DFT results

Li6SiTe8W (P-42m, No. 111) by PET-OMAD-S (machine-learned potential) (remark: without LO-TO splitting) => highest zone-center phonon 373 cm-1
CrMoO5S (Pm, No. 6), -1.5% biaxial strain parallel to (001) by r2SCAN+rVV10 (remark: without LO-TO splitting) => highest zone-center phonon 1040 cm-1
Bi2GeTe4, atomically thin sheet, ε_biax = +2% in plane by GGA-PBEsol (remark: without LO-TO splitting) => highest zone-center phonon 149 cm-1
orthorhombic CMo2, at 7.5 GPa by LDA (remark: without LO-TO splitting) => highest zone-center phonon 745 cm-1